{"compound": "3-atom tantalum nucleus on the clean RuO2(110) surface", "system": "lowest-energy configuration found, surface reaction allowed", "method": "RPBE", "remark": "the same calculation in r2SCAN+rVV10 missed its lab check; an atom lies within the surface; it reacts with the surface, and a lower structure may well be missing; the slab's magnetism may be an artefact", "binding energy per atom against isolated adatoms (positive if bound) [eV]": 0.00}
{"compound": "Zn4 cluster on defective freestanding 1L-MoS2, with 1 of every 16 top-face S atoms missing", "system": "lowest total energy among the structures sampled, no cluster-surface reaction", "method": "DFT-PBEsol", "remark": "the same calculation in r2SCAN+rVV10 missed its lab check; each separated part has a vacancy of its own", "binding energy per atom against isolated adatoms (positive if bound) [eV]": -0.13, "energy to detach one atom as an isolated adatom [eV]": -0.34, "energy to split into adsorbed clusters of 2 and 2 atoms [eV]": -0.51}
{"compound": "Zn 4-mer on Si(111) with a complete CH3 termination of one CH3 on every top Si atom", "system": "lowest total energy among the structures sampled, no cluster-surface reaction", "method": "rev-vdW-DF2", "remark": "the same calculation in r2SCAN+rVV10 missed its lab check", "binding energy per atom against isolated adatoms (positive if bound) [eV]": 0.15, "energy per atom relative to the bulk metal [eV]": 0.86, "binding energy per atom against free atoms (positive if bound) [eV]": 0.24, "energy to split into adsorbed clusters of 2 and 2 atoms [eV]": 0.51}
{"compound": "Zn_2 on unpassivated Ge(100) p(2×2) (buckled-dimer reconstruction)", "system": "lowest total energy among the structures sampled, no cluster-surface reaction", "method": "r2SCAN+rVV10", "remark": "this method missed its lab check; may include a change of the surface itself", "binding energy per atom against isolated adatoms (positive if bound) [eV]": 0.12, "energy to detach one atom as an isolated adatom [eV]": 0.25, "energy per atom relative to the bulk metal [eV]": 0.31, "binding energy per atom against free atoms (positive if bound) [eV]": 1.38}
{"compound": "5-atom Mg cluster on the bare m-HfO2(-111) surface", "system": "lowest total energy among the structures sampled, no cluster-surface reaction", "method": "rev-vdW-DF2", "remark": "the same calculation in r2SCAN+rVV10 missed its lab check; rests on an intact structure that is metastable against reacting with the surface; a cluster changed between flat and heaped in this method", "binding energy per atom against isolated adatoms (positive if bound) [eV]": 0.22, "energy to detach one atom as an isolated adatom [eV]": 0.44}
{"compound": "adsorbed Pd cluster of size n = 3 on Rh(111)", "system": "lowest total energy among the structures sampled, no cluster-surface reaction", "method": "DFT-PBEsol", "remark": "the same calculation in r2SCAN+rVV10 missed its lab check", "binding energy per atom against isolated adatoms (positive if bound) [eV]": 0.28, "energy to detach one atom as an isolated adatom [eV]": 0.54, "energy per atom relative to the bulk metal [eV]": 0.44, "binding energy per atom against free atoms (positive if bound) [eV]": 4.00}
{"compound": "Mg_4 adsorbed on F-covered α-cristobalite SiO2(101) (4.9 F/nm²)", "system": "lowest total energy among the structures sampled, no cluster-surface reaction", "method": "DFT-PBEsol", "remark": "the same calculation in r2SCAN+rVV10 missed its lab check", "binding energy per atom against isolated adatoms (positive if bound) [eV]": 0.43, "energy to detach one atom as an isolated adatom [eV]": 1.07, "energy per atom relative to the bulk metal [eV]": 1.24, "binding energy per atom against free atoms (positive if bound) [eV]": 0.48, "energy to split into adsorbed clusters of 2 and 2 atoms [eV]": 1.40}
{"compound": "2-atom In nanocluster on bare Si-Co-Si-terminated CoSi2(111)", "system": "lowest total energy among the structures sampled, no cluster-surface reaction", "method": "r2SCAN+rVV10", "remark": "this method missed its lab check", "binding energy per atom against isolated adatoms (positive if bound) [eV]": -0.10, "energy to detach one atom as an isolated adatom [eV]": -0.21, "binding energy per atom against free atoms (positive if bound) [eV]": 3.36}
{"compound": "2-atom rhodium cluster on oxygen-covered W(110) (1/2 monolayer, three-fold hollows, 2×1)", "system": "lowest-energy configuration found, surface reaction allowed", "method": "DFT-PBEsol", "remark": "the same calculation in r2SCAN+rVV10 missed its lab check; it reacts with the surface, and a lower structure may well be missing", "binding energy per atom against isolated adatoms (positive if bound) [eV]": 0.13, "energy per atom relative to the bulk metal [eV]": 0.27}
{"compound": "adsorbed Re cluster of size n = 4 on Pt(111)", "system": "lowest total energy among the structures sampled, no cluster-surface reaction", "method": "r2SCAN+rVV10", "remark": "this method missed its lab check; the program warned about an electronic state", "binding energy per atom against isolated adatoms (positive if bound) [eV]": 1.06, "energy to detach one atom as an isolated adatom [eV]": 1.70, "energy per atom relative to the bulk metal [eV]": 1.69, "binding energy per atom against free atoms (positive if bound) [eV]": 6.27, "energy to split into adsorbed clusters of 2 and 2 atoms [eV]": 2.24}
{"compound": "supported Mo_6 cluster on bare hex-La2O3(0001)", "system": "lowest total energy among the structures sampled, no cluster-surface reaction", "method": "DFT-PBEsol", "remark": "the same calculation in r2SCAN+rVV10 missed its lab check; a cluster reacted with the surface in this method; the flat form isn't level", "binding energy per atom against isolated adatoms (positive if bound) [eV]": 3.60, "energy to detach one atom as an isolated adatom [eV]": 4.80, "energy per atom relative to the bulk metal [eV]": 2.38, "binding energy per atom against free atoms (positive if bound) [eV]": 4.74, "energy to split into adsorbed clusters of 4 and 2 atoms [eV]": 3.84, "energy to split into adsorbed clusters of 3 and 3 atoms [eV]": 4.24}
{"compound": "a 4-atom Co cluster on TiN(111), with a full layer of O in the places of the next N, and H on one O in three", "system": "lowest form found, unreacted with the surface", "method": "r2SCAN+rVV10", "remark": "this method missed its lab check; rests on an intact structure that is metastable against reacting with the surface; an idealized termination", "binding energy per atom against isolated adatoms (positive if bound) [eV]": 0.86, "energy to detach one atom as an isolated adatom [eV]": 1.41, "binding energy per atom against free atoms (positive if bound) [eV]": 2.64, "energy to split into adsorbed clusters of 2 and 2 atoms [eV]": 1.92}
{"compound": "Nb_2 supported on bare W2N(001) with the tetragonal β-Mo2N structure", "system": "lowest total energy among the structures sampled, no cluster-surface reaction", "method": "DFT-PBEsol", "remark": "the same calculation in r2SCAN+rVV10 missed its lab check; rests on an intact structure that is metastable against reacting with the surface; the surface is metastable, as it has a lower form", "binding energy per atom against isolated adatoms (positive if bound) [eV]": 0.25, "energy to detach one atom as an isolated adatom [eV]": 0.50, "energy per atom relative to the bulk metal [eV]": 1.04}
{"compound": "2-atom Bi cluster on H-terminated Ru(0001), H in fcc sites at full monolayer coverage", "system": "lowest total energy among the structures sampled, no cluster-surface reaction", "method": "RPBE", "remark": "the same calculation in r2SCAN+rVV10 missed its lab check; includes the adatoms' reaction with the surface's H", "binding energy per atom against isolated adatoms (positive if bound) [eV]": -0.06, "energy to detach one atom as an isolated adatom [eV]": -0.13}